Calculated properties

formula	system	theory	remark	result
amorphous Ga-Zn-O with Ga:Zn = 1:1	O atom (bonded to 1 Ga and 2 Zn; 2.77 Å from the defect) at an O vacancy holding one H (charge +1; as H on metal; the missing O was bonded to 1 Ga and 2 Zn; nearest metals Ga at 1.7 Å, Zn at 2.0 Å, Zn at 2.2 Å, Zn at 2.9 Å and Zn at 3.8 Å)	LAK on r2SCAN geometries	such values missed their lab check; a learned potential made the glass	oxygen-17 quadrupolar coupling C_Q 4.95 MHz
amorphous In-Ga-O with In:Ga = 2:1	O atom (bonded to 1 In and 2 Ga at 1.87 to 2.18 Å), pristine, quenched model 6	r2SCAN with semicore states	such values missed their lab check; a learned potential made the glass	oxygen-17 quadrupolar coupling C_Q 5.92 MHz
amorphous Ga-Zn-O with Ga:Zn = 1:5	O atom (bonded to 4 Zn; to 3 Zn without the defect; 3.35 Å from the defect) at interstitial H (charge -1; as a hydroxyl; nearest metals Zn at 2.4 Å, Zn at 2.5 Å, Zn at 2.5 Å, Zn at 2.8 Å and Zn at 3.1 Å)	DFT (r2SCAN)	such values missed their lab check; a learned potential made the glass; it may ionize in a larger cell; metals trap two of the electrons, and in HSE06 such forms are almost never as stable as charge +1	oxygen-17 quadrupolar coupling C_Q 1.90 MHz; quadrupolar asymmetry 0.89
amorphous InGaZnO_x (In/Ga/Zn molar ratio 2/1/2)	O atom (bonded to 2 In and 1 Ga at 1.90 to 2.11 Å), pristine, quenched model 7	r2SCAN with semicore states	such values missed their lab check; a learned potential made the glass	oxygen-17 quadrupolar coupling C_Q 4.13 MHz